Computed values

At the r2SCAN level, NaLi3Se2 (P-4m2) shows an E_f of -1.37 eV atom⁻¹. According to SCAN, chalcopyrite zinc germanium phosphide (-0.5% biaxial strain in the (001) plane) has an elastic strain energy of 0.510 meV per atom and a mean biaxial stress (tension positive) of -0.799 GPa. According to PBEsol, AgGeSb (F-43m, No. 216) (on the lattice of AgSnSb) has an average nearest-neighbour interatomic distance of 2.916 angstrom and a ⟨dNN⟩ (Ge site, 4-fold coordination) of 2.916 angstrom. At the HSE06 level, SrCuSeF (P4/nmm) (+1% uniaxial strain along [110]) shows a wavenumber of the lowest-lying optical phonon at the Brillouin zone centre (negative if imaginary) of 59.83 1/cm. According to SCAN+rVV10, Pd3Pt5In4 (P-1) has an electronic density of states near the Fermi level (within about 0.4 eV) of 0.349 states/eV per atom. According to PBEsol, AlAsO4 (aluminum arsenate) (F-43m, No. 216) (remark: doubtful) has a harmonic mean of the directional hole effective masses of 1.767 m_e. According to vdW-DF-cx, manganese iron germanide (MnFe2Ge3) (Cmmm, No. 65) (remark: doubtful: it includes the strain energy of another functional's geometry) has an E_f of -0.18 eV atom⁻¹. According to r2SCAN+D3(BJ), the Ba-Ir compound BaIr (R-3m, No. 166) (at 8 GPa) has a mean atomic volume of 24.8 Å^3/atom. At the HSE06 level, Lu4SnC2Bi (P-6m2, No. 187) (remark: without LO-TO splitting) shows a highest-frequency Γ mode without LO–TO splitting of 516 1/cm. According to rVV10, Hf3SSe4Te (P3m1, No. 156) (+1% uniaxial strain along [11-20], other dimensions held) has a wavenumber of the lowest-lying optical phonon at the Brillouin zone centre (negative if imaginary) of 17.34 1/cm. At the HSE06 level, Ag2ZnGeS3Te (Cm) shows a theoretical direct band gap of 1.121 eV. According to HSE06+D3(BJ), NbWS4 (P2/m) has a mean atomic volume of 17.4 Å^3/atom.